crystal, theory, remark, segregation energy from the same defect in bulk WSi2 (negative if bound) [eV]
diffusion of the pair of substitutional As and a vacancy on Si sites along the (114)[1-10] symmetric tilt grain boundary in C11b WSi2, DFT (PBEsol), not checked against measurements, -2.17